First-principles data

Calculations on adsorbed atomic P on the (0001) surface of Ru in P63/mmc (unreconstructed, with the B step (close-packed, with a triangular microfacet), on the vicinal (01-19) surface with terraces 10.5 Å wide on average, between A and B steps in turn, one P per 8.1 Å of step, with P in the terrace's middle, in an fcc hollow, bonded to 3 Ru of the terrace) with PBEsol (remark: not checked against measurements; on a coarse k-mesh; may be a saddle) yield a relative energy ΔE with respect to the preferred site in the middle of the terrace of 0.31 eV.